DFT results

* bismuth gallium oxide (BiGaO3) (space group R3c, rhombohedral): r²SCAN shifted to the HSE06 gap long-wavelength index of refraction 2.30, electronic dielectric constant 5.27, refractive index at 589 nm 2.37, Δn(λ → ∞) 0.045, birefringence at a wavelength of 589 nm 0.057, constringence 24
* Zn2CrWO6 (space group P21/c): r²SCAN+U shifted to the HSE06 gap long-wavelength index of refraction 2.48, electronic dielectric constant 6.13, refractive index at 589 nm 2.64, Δn(λ → ∞) 0.156, birefringence at a wavelength of 589 nm 0.327, direct absorption edge (α = 1 μm⁻¹) 1.57 eV
* sodium manganese gold bromide (Na2MnAuBr6) (space group P1, triclinic): r²SCAN+U+rVV10 shifted to the HSE06 gap long-wavelength index of refraction 3.00, electronic dielectric constant 9.01, refractive index at 589 nm 1.54, Δn(λ → ∞) 1.594, birefringence at a wavelength of 589 nm 0.629, direct absorption edge (α = 1 μm⁻¹) 0.68 eV
* manganese chromium fluoride (Mn4CrF10) (space group R-3m, rhombohedral): r²SCAN+U shifted to the HSE06 gap long-wavelength index of refraction 1.55, electronic dielectric constant 2.40, refractive index at 589 nm 1.56, Δn(λ → ∞) 0.019, birefringence at a wavelength of 589 nm 0.020, constringence 66
* K3B6O10Cl (space group R3m, rhombohedral): r²SCAN shifted to the HSE06 gap long-wavelength index of refraction 1.56, electronic dielectric constant 2.44, refractive index at 589 nm 1.57, Δn(λ → ∞) 0.039, birefringence at a wavelength of 589 nm 0.041, constringence 72 [expt.: size of the birefringence 0.0464 (single crystal, at 1064 nm, minimum deviation)]
* C14H15NO2S (space group P-1, triclinic): r²SCAN+rVV10 shifted to the HSE06 gap long-wavelength index of refraction 1.78, electronic dielectric constant 3.15, refractive index at 589 nm 1.82, Δn(λ → ∞) 0.190, birefringence at a wavelength of 589 nm 0.206, constringence 22
* rubidium potassium uranium fluoride (RbKUF6) (space group P-31c, trigonal): r²SCAN+U shifted to the HSE06 gap long-wavelength index of refraction 1.41, electronic dielectric constant 2.00, refractive index at 589 nm 1.42, Δn(λ → ∞) 0.022, birefringence at a wavelength of 589 nm 0.022, constringence 71
* magnesium nickel titanium oxide (MgNiTi2O6) (space group R3, rhombohedral): r²SCAN+U shifted to the HSE06 gap long-wavelength index of refraction 2.15, electronic dielectric constant 4.60, refractive index at 589 nm 2.21, Δn(λ → ∞) 0.139, birefringence at a wavelength of 589 nm 0.155, constringence 25
* YTeO4F (space group C2/m, monoclinic): r²SCAN shifted to the HSE06 gap long-wavelength index of refraction 1.73, electronic dielectric constant 3.01, refractive index at 589 nm 1.76, Δn(λ → ∞) 0.096, birefringence at a wavelength of 589 nm 0.105, constringence 35
* CuC3N7H4 (space group P-1, triclinic): r²SCAN+rVV10 shifted to the HSE06 gap long-wavelength index of refraction 1.95, electronic dielectric constant 3.81, refractive index at 589 nm 2.12, Δn(λ → ∞) 0.470, birefringence at a wavelength of 589 nm 0.635, direct absorption edge (α = 1 μm⁻¹) 2.62 eV
* thallium aluminum telluride (TlAlTe2) (space group C2/m, monoclinic): r²SCAN+rVV10 shifted to the HSE06 gap long-wavelength index of refraction 3.04, electronic dielectric constant 9.26, refractive index at 589 nm 3.65, Δn(λ → ∞) 0.139, birefringence at a wavelength of 589 nm 0.166, direct absorption edge (α = 1 μm⁻¹) 1.98 eV
* Tl2TiCl5F (space group I4mm, tetragonal): r²SCAN+rVV10 shifted to the HSE06 gap long-wavelength index of refraction 2.08, electronic dielectric constant 4.32, refractive index at 589 nm 2.18, Δn(λ → ∞) 0.031, birefringence at a wavelength of 589 nm 0.046, constringence 13
* K2SrSnCl6 (space group R3): r²SCAN+rVV10 shifted to the HSE06 gap long-wavelength index of refraction 1.74, electronic dielectric constant 3.02, refractive index at 589 nm 1.78, Δn(λ → ∞) 0.018, birefringence at a wavelength of 589 nm 0.018, constringence 23
* thallium indium aluminum bromide (TlInAl2Br8) (space group R-3, rhombohedral): r²SCAN+rVV10 shifted to the HSE06 gap long-wavelength index of refraction 1.92, electronic dielectric constant 3.67, refractive index at 589 nm 1.97, Δn(λ → ∞) 0.010, birefringence at a wavelength of 589 nm 0.011, constringence 22
* CuC3NH4I (space group P-1, triclinic): r²SCAN+rVV10 shifted to the HSE06 gap long-wavelength index of refraction 2.03, electronic dielectric constant 4.13, refractive index at 589 nm 2.18, Δn(λ → ∞) 0.238, birefringence at a wavelength of 589 nm 0.391, direct absorption edge (α = 1 μm⁻¹) 2.40 eV
* calcium tantalum oxide (Ca4Ta2O9) (space group P-3c1, trigonal): r²SCAN shifted to the HSE06 gap long-wavelength index of refraction 1.89, electronic dielectric constant 3.58, refractive index at 589 nm 1.92, Δn(λ → ∞) 0.053, birefringence at a wavelength of 589 nm 0.057, constringence 44